- OH-terminated α-cristobalite SiO$_2$(101) with 4.9 single Si-OH groups per nm², band of the bend of OH bonded to Si (the higher in wavenumber of 2 such; one mode per cell) at the reacting site before the step Zn-O-H* + Hf(NMe2)4 → Zn-O-Hf(NMe2)3* + HNMe2 (earlier: ZnMe2 binds at O-H and loses Me as CH4, then H2O replaces the grafted group's Me with OH, releasing CH4), lateral cell size 1.6 nm²: rev-vdW-DF2 (remark: not checked against measurements) out-of-plane IR intensity per cell 15 km/mol